DFT results

| Crystal | Symmetry | Method | Remark | Result |
|---|---|---|---|---|
| BaMgAgAl | R3m | DFT-r2SCAN | - | bare plasma frequency ωpl 3.45 eV; Fermi velocity vF (rms) 4.83 ×10⁵ m/s; ρ0 × λ 23.7 ×10⁻¹⁶ Ω m²; smallest principal plasma frequency 2.42 eV; largest principal plasma frequency 3.87 eV; ρλ product along the best axis 20.5 ×10⁻¹⁶ Ω m² |
| V₂Al₃ | C2/m | DFT-r2SCAN | - | formation enthalpy -0.28 eV atom⁻¹ |
| Hf₂ZrNiIr₂Al₃ | Amm2 | DFT-r2SCAN | metallic, and in good metals electrons carry most of the heat | bulk/shear modulus ratio 2.50; longitudinal wave speed cL 4.95 km/s; speed of sound (transverse waves) 2.53 km/s; average sound velocity 2.83 km/s; Debye temperature 331 K; κ_min 0.86 W/m-K |
| Ag₃MnI₂F₆ | C2/m | DFT-r2SCAN | - | total magnon bandwidth W_mag 7.0 meV |